W₅RuIr₄ intermetallic (space group P4/mmm) | r²SCAN | mean Bader basin volume (W) 13.3 Å³ | mean Bader basin volume (Ru) 15.2 Å³ | mean Bader basin volume (Ir) 16.7 Å³
Y₅PSe₅ (space group C2/m) | r2SCAN+rVV10 | mean Bader basin volume (Y) 15.4 Å³ | mean Bader basin volume (P) 31.3 Å³ | mean Bader basin volume (Se) 34.1 Å³
ScHfRu2 (space group Fm-3m) | r²SCAN | mean Bader basin volume (Sc) 9.7 Å³ | mean Bader basin volume (Hf) 13.3 Å³ | mean Bader basin volume (Ru) 21.5 Å³
CaF₂ (calcium fluoride) (space group P4₂/mnm) | r²SCAN | mean Bader basin volume (Ca) 11.9 Å³ | mean Bader basin volume (F) 17.8 Å³
lithium cerium telluride (Li₅CeTe₄) (space group Immm) | r2SCAN+rVV10 | mean Bader basin volume (Li) 4.3 Å³ | mean Bader basin volume (Ce) 22.4 Å³ | mean Bader basin volume (Te) 57.1 Å³
HfNi₄Pd intermetallic (space group F-43m) | r²SCAN | mean Bader basin volume (Hf) 12.4 Å³ | mean Bader basin volume (Ni) 11.6 Å³ | mean Bader basin volume (Pd) 16.6 Å³
Mg₃Zr₅ intermetallic (space group Cmmm) | r²SCAN | mean Bader basin volume (Mg) 8.4 Å³ | mean Bader basin volume (Zr) 30.8 Å³
B2 potassium chloride (space group Pm-3m) | r2SCAN+rVV10 | mean Bader basin volume (K) 20.0 Å³ | mean Bader basin volume (Cl) 32.0 Å³